cubic In7AlAs8 (#216), Al vacancy hopping, ion charge: 3, path: the easiest
functional: HSE06 on a learned potential's paths
diffusion barrier along a path using only the mobile ion's own lattice sites: 4.18 eV

YAl7N8 (Cm), Y migration by the vacancy mechanism, charge: 3, path: the easiest
functional: r2SCAN on a learned potential's paths
diffusion barrier along a path using only the mobile ion's own lattice sites: 4.25 eV